BaCa₂MgO₈SiSn (#143); MACE-MPA-0 (machine-learned potential) (remark: doubtful: the cell and its end members may not have kept one structure); mixing enthalpy with respect to P3̄ BaCa₂MgSi₂O₈ and P3̄ BaCa₂MgSn₂O₈ 30.16 meV per atom